Computed values

crystal, space group, system, theory, remark, ΔEf(q = +2) with the Fermi energy at the VBM [eV], ΔEf(q = +1) with the Fermi energy at the VBM [eV], ΔEf(q = 0) with the Fermi energy at the VBM [eV], ΔEf(q = -1) with the Fermi energy at the VBM [eV], ΔEf(q = -2) with the Fermi energy at the VBM [eV], ΔHf (EF = E_VBM + Eg/2) [eV]
rhombohedral BaTiO3, R3m, "Mn on Ti's site, in the growth that favours it most, with chemical potentials relative to the elements of -0.92 eV for Mn and -4.63 eV for Ti", r2SCAN with HSE06 band edges, not checked against measurements, -0.82, -0.11, 0.72, 3.00, 5.50, 0.72